Computed values

Q: What does DFT (PBEsol) give for CoAgRb2Cl6(10-10) surface (space group P-3m1, #164) (t_film = 5.9 Å)?
A: The ionization potential (IP) is 4.70 eV.

Q: What does hybrid DFT (HSE06) give for ZrNiGe (space group P4/nmm)?
A: The calculated Eg is 0.00 eV.

Task: estimate the MS1 result for nitrogen-site carbon (C_N) (next to 4 Ti and 2 Zr) in ordered Zr0.25Ti0.75N (space group I4/mmm, #139) (substitution level 1/16).
Answer: DOS within ~0.4 eV of EF 0.396 states/eV per atom

Q: What does DFT (PBEsol) give for ordered AlP0.2Sb0.8 (space group Imm2, #44)?
A: The formation enthalpy is -0.17 eV atom⁻¹.

Q: What does DFT (r2SCAN) give for the (11-20) surface of Sr2YSbO6 (space group R-3) (11.7 Å film)?
A: The ionization potential (IP) is 5.91 eV.

Task: estimate the DFT (PBEsol) result for WZnCd2O6(010) surface (space group P2_1/c, #14) (t_film = 5.5 Å).
Answer: calculated minimum direct band gap 2.141 eV

Task: estimate the PET-OMAD-S (machine-learned potential) result for Pt3Ba2 (space group Cmce, #64).
Answer: V/N 24.5 Å³ per atom

Task: estimate the DFT (PBEsol) result for Sb substituting for Bi in Sc4BBi2 (space group I4/mmm) (1 in 10).
Answer: energy of substitution -0.45 eV

Q: What does r²SCAN+rVV10 give for a neutral vacancy on the titanium sublattice (V_Ti) (14-fold site) in PdCoTi4 (space group P4/mmm, #123) (24-site supercell)?
A: The DOS within ~0.4 eV of EF is 0.752 states/eV per atom, the spin polarization near EF is 10.82 %, the total magnetization of the cell is 5.186 μ_B and the maximum spin magnetic moment on a single atom is 1.312 μ_B.

Q: What does DFT (r2SCAN) give for HgTl2Se2(010) surface (space group Pbam, #55) (t_film = 22.8 Å)?
A: The electron affinity is 4.30 eV.

Q: What does DFT (PBEsol) give for zinc-site copper (Cu_Zn) in ZnCa2N2 (space group I4/mmm, #139) (substitution level 1/5)?
A: The energy of substitution is 0.69 eV.

Q: What does DFT (PBEsol) give for a neutral vacancy on the strontium sublattice (V_Sr) (12-fold site) in Mn2Sr3O7 (space group I4/mmm, #139) (48-atom host supercell, chemical potentials taken from the elemental phases) (remark: not the ground state)?
A: The formation energy E_f is 8.33 eV.

Task: estimate the AM05 result for neutral copper in an interstitial position (Cu_i) in Zn5CdS5Se (space group R3, #146) (24-site supercell) (remark: doubtful).
Answer: total magnetization of the cell 0.333 μ_B and maximum spin magnetic moment on a single atom 0.092 μ_B

Task: estimate the SCAN result for MgSiPAs(010) surface (space group Cc, #9) (t_film = 16.5 Å).
Answer: electron affinity 4.25 eV

Task: estimate the PET-OMat-S (machine-learned potential) result for ScMn3Ni6Cu6 (space group R3).
Answer: polycrystalline shear wave velocity 2.148 km s⁻¹ and elastic-constant Debye temperature TD 310.8 K

Q: What does DFT (r2SCAN) give for In2MgAs2 (space group P6_3/mmc, #194)?
A: The calculated Eg is 0.00 eV.

Q: What does r²SCAN+rVV10 give for an isolated sheet of InSeF (space group C2/m, #12) (1L)?
A: The ionization potential (IP) is 6.44 eV.

Task: estimate the PET-OMat-S (machine-learned potential) result for Au2Y2Mg3 (space group Cmmm, #65).
Answer: elastic-constant Debye temperature TD 176.4 K

Q: What does DFT (r2SCAN) give for a neutral In vacancy (12-fold site) in IrIn3 (space group Cmcm) (24-atom cell)?
A: The mean outward displacement of first-shell atoms from the defect site is -0.095 Å and the largest displacement magnitude among host-lattice atoms is 0.424 Å.

Task: estimate the WC result for the (010) surface of Ga5NPAs3 (space group Cm) (7.6 Å film).
Answer: ionization potential (IP) 5.14 eV

Task: estimate the DFT-LDA result for AlCu2Pt(010) surface (space group C2/m, #12) (t_film = 8.3 Å) (remark: doubtful: it includes the strain energy of another functional's geometry).
Answer: surface energy γ 2.40 J/m²

Q: What does HISS give for BaLi4As2(10-11) surface (space group R-3m, #166) (t_film = 11.4 Å)?
A: The calculated minimum direct band gap is 2.022 eV.

Task: estimate the SevenNet-l3i5 (machine-learned potential) result for a neutral La vacancy in BaLaNO (space group Pmc21) (32-atom cell, from the pure elements) (remark: doubtful: it relaxed to a cell whose proportions differ from the given one's by over 8%).
Answer: formation energy E_f 6.37 eV

Task: estimate the N12 result for AgYS2(100) surface (space group P2/m, #10) (t_film = 13.0 Å).
Answer: ionization potential (IP) 4.82 eV

Task: estimate the DFT (r2SCAN) result for Mg2STe (space group R3m).
Answer: lattice constant a 4.274 Å and cell parameter along the c axis 21.13 Å

Q: What does HSEsol give for NiMnN2(110) surface (space group I-42d, #122) (t_film = 9.0 Å)?
A: The DOS within ~0.2 eV of EF is 0.418 states/eV per atom.

Q: What does PET-MAD-S 1.6 (machine-learned potential) give for SnHfS4 (space group Imma, #74)?
A: The V/N is 23.4 Å³ per atom.

Task: estimate the OFR2 result for Ga2Ti2Hf (space group P4/mbm, #127).
Answer: DOS within ~0.4 eV of EF 0.976 states/eV per atom

Task: estimate the DFT (PBEsol) result for a neutral vacancy on the germanium sublattice (V_Ge) (next to 2 Ge and 2 Si) in ordered Si0.5Ge0.5 (space group P-4m2, #115) (64-site supercell) (remark: doubtful).
Answer: total magnetization of the cell 0.200 μ_B and maximum spin magnetic moment on a single atom 0.018 μ_B

Task: estimate the SevenNet-0 (machine-learned potential) result for ordered Ti4Al1.5Ga1.5 (space group C2/m, #12).
Answer: polycrystalline shear modulus in the Voigt-Reuss-Hill approximation 40.62 GPa, modulus of elasticity (Hill average) 109.2 GPa, maximum zone-centre phonon frequency ω_max of the modelled cell 428.3 cm-1, enthalpy of mixing ΔH_mix from the P6/mmm end members Ti4Al3 and Ti4Ga3 -11.15 meV atom⁻¹, Hill-averaged Poisson ratio 0.344 and longitudinal sound velocity vl (polycrystalline) 5.948 km s⁻¹

Q: What does r²SCAN+rVV10 give for OsCeSi3(100) surface (space group I4mm, #107) (t_film = 8.3 Å) (remark: doubtful: it includes the strain energy of another functional's geometry)?
A: The surface energy γ is 1.79 J/m².

Task: estimate the DFT (r2SCAN) result for Mn3Mo2CrFe6 (space group Immm, #71) (remark: doubtful).
Answer: bulk modulus K 120 GPa